According to rev-vdW-DF2, COOH on Cl-precovered Rh(111) (6.0 Cl/nm²) (periodic surface cell of 1.01 square nanometres) has a smallest bond length between O of the adsorbate and Rh of the surface of 2.09 Å, a smallest bond length between C of the adsorbate and Rh of the surface of 2.00 Å, a longest oxygen-carbon bond length in the adsorbate of 1.31 Å and an adsorbate O–H bond length of 1.01 Å.